Calculated properties

formula	system	method	remark	titanium 2p3/2 core-electron binding energy shift (ΔCEBE) from the same level in the substrate [eV]	ΔBE_initial(Ti 2p3/2) vs. substrate peak [eV]	Ti 2p3/2 core-level shift from the substrate line (final-state part only) [eV]
bare TiN (100) substrate	surface Ti atom (bonded to 5 N and H; 0.1 Å below the adsorbate-free surface's top heavy atom) beside intact adsorbed SiHMe3, coverage 0.86 per nm²	r2SCAN ΔSCF on r2SCAN+rVV10 geometries	its lab check passed, but had no case like this	0.05	0.11	-0.06
clean C54-TiSi2(001)	surface Ti atom (bonded to H and 8 Si, and to Si of the adsorbate; level with the adsorbate-free surface's top heavy atom) beside intact adsorbed trisilylamine, coverage 0.64 per nm²	r2SCAN ΔSCF on r2SCAN+rVV10 geometries	its lab check passed, but had no case like this; the thin slab distorts; the surface is metastable, as it has a lower form; at best metastable, as a reacted form is lower; a bond of the surface opens	0.48	0.78	-0.30
pristine anatase TiO2(101)	surface Ti atom (bonded to 5 O, and to Cl of the adsorbate; 0.7 Å below the adsorbate-free surface's top heavy atom; one of 2 alike) beside reacted MoOCl4 (split into Cl3MoO (on O and Ti) and Cl (on Ti)), coverage 0.86 per nm²	r2SCAN ΔSCF on r2SCAN+rVV10 geometries	its lab check passed, but had no case like this; other products may be lower; less sure for a transition metal in a compound	-0.18	-0.29	0.11